Calculated properties

When [RuO₂(C₂O₄)(H₂O)] in aqueous solution (trigonal bipyramidal, triplet, ligand bound by 2 carboxyl O; ligand, in any protonation state: oxalate) is calculated with B3LYP-D4/C-PCM with no outer waters, the shortest bond length from Ru to the ligand's carboxyl O is 1.935 Å, the longest bond length from Ru to the ligand's carboxyl O is 2.009 Å, the bond length from Ru to oxo is 1.699 Å and the bond length from Ru to water is 2.102 Å.